First-principles data

At the r2SCAN level, a (10-11)-oriented GST124 surface in #166 (11.0 Å thick film) shows a work function of 4.91 eV.

At the PBE level, Al2PAs in R3m shows a lattice constant a of 3.972 Å and a lattice constant c of 38.90 Å.

According to PBE+D3(BJ), AlGaCl6 in C2 has a theoretical smallest direct gap of 3.840 eV.

According to PBEsol, Cu5PdP2As2 in #42 has a density of 6.543 g/cm³, a mean distance to the nearest neighbour of 2.308 Å, a lattice constant a of 7.524 Å, a lattice constant b of 7.748 Å, a lattice constant c of 11.07 Å and a mean distance from Cu to its 6 nearest neighbours of 2.483 Å.

According to LDA, a (010)-oriented CoNiGe2 surface in #26 (6.0 Å thick film) has a density of states within about 0.2 eV of the Fermi level of 0.415 states/eV per atom.

According to PBEsol, substitutional boron on the silicon site (B_{Si}) in alpha-quartz silica (dopant: B, 11.1%) has a lattice constant a of 4.918 Å, a lattice constant c of 5.369 Å, a mean distance from the doped site to its 4 nearest neighbours of 1.465 Å and a change in volume per atom of -3.743 %.

At the LDA level, a (11-20)-oriented diniobium carbide surface in #164 (7.8 Å thick film) shows a density of states within about 0.2 eV of the Fermi level of 0.638 states/eV per atom.

At the PBE+D3(BJ) level, the (11-20) surface of ZnSiCS in R3m (9.9 Å film) (remark: doubtful: it includes the strain energy of another functional's geometry) shows a surface energy of 1.05 J/m².